monoclinic C12H20BPSi [P2_1]
functional: r²SCAN+rVV10
formation energy: -0.1 eV per atom

hexagonal Pd3Zr3Mg2 [P6_3/mcm]
functional: r2SCAN
formation energy: -0.6 eV per atom

rhombohedral BeRb2Cs2As2 [R-3m]
functional: r²SCAN+rVV10
formation energy: -0.6 eV per atom

orthorhombic Co2ZrSiC [Cmcm]
functional: r2SCAN
formation energy: -0.5 eV per atom